First-principles data

vdW-DF-C09 gives Ti₄GaSiC₂ (P-6m2, #187) (remark: doubtful: it includes the strain energy of another functional's geometry) a formation enthalpy of -0.9 eV atom⁻¹.
PET-OMAD-S (machine-learned potential) predicts that Ta₅Nb₂ (R-3m, #166) has a formation enthalpy of 0.0 eV atom⁻¹.